r2SCAN+rVV10 run on K3InSb2 (Ibam) finished: K_0 = 14 GPa
r2SCAN meta-GGA run on Y15GaGe16O56 (Cm) finished: calculated band gap = 3.89 eV
r2SCAN meta-GGA run on half-Heusler TiFeSb finished: net magnetic moment μ = 0.33 μB/atom
r2SCAN+U+rVV10 run on Mn2SnCl6 (P-31m) finished: formation energy from the elements = -1.45 eV atom⁻¹